Calculated properties

r²SCAN gives the palladium cadmium phosphide Pd₅CdP in P4/mmm, tetragonal (cell and coordinates from the r²SCAN meta-GGA) a product ρλ of resistivity and mean free path (constant mean free path, along a) of 17.6 ×10⁻¹⁶ Ω m², a product ρλ of resistivity and mean free path (constant mean free path, along c) of 13.1 ×10⁻¹⁶ Ω m² and a product ρλ of resistivity and mean free path (constant mean free path, from the conductivity's mean over directions) of 15.8 ×10⁻¹⁶ Ω m². rev-vdW-DF2 gives Al(CH3)I2 adsorbed on Mo(111) (remark: this method missed its lab check on binding energies) a harmonic free energy of adsorption at 10 Pa (200 °C) of -2.61 eV, a harmonic free energy of adsorption at 10 Pa (300 °C) of -2.32 eV and a harmonic free energy of adsorption at 10 Pa (400 °C) of -2.03 eV.